Computed values

| Compound | Space group | Case | Functional | Remark | Energy measured from that of the P3m1 ordering with an unlike-pair fraction of 0% [meV/atom] |
|---|---|---|---|---|---|
| W2SSe2Te | P3m1 | P3m1 order with 10% unlike pairs | LDA | doubtful: it includes the strain energy of another functional's geometry | 4.768 |